Calculated properties

LaYAu2Si2 (P-3m1) / DFT (r2SCAN) / shear modulus of elasticity: 51.4 GPa / tensile modulus: 132 GPa / transverse contraction ratio: 0.28 / crystal density: 8.54 g/cm^3 / inverse volume compressibility: 96.3 GPa / Ranganathan–Ostoja-Starzewski anisotropy index: 0.46
Rb2BaMgF6 (P21/c, #14) / DFT (r2SCAN) / Mg–F nearest-neighbor distance: 2.00 angstrom / Ba–F nearest-neighbor distance: 2.54 angstrom / Rb–F nearest-neighbor distance: 2.83 angstrom
C10H10Br2Cl6N2Sn (P21/c, #14) / r2SCAN+rVV10 / E_f: -0.34 eV per atom
BiCuRuO5 (C2/c, #15) / r2SCAN+U / mean atomic volume: 13.2 Å³/atom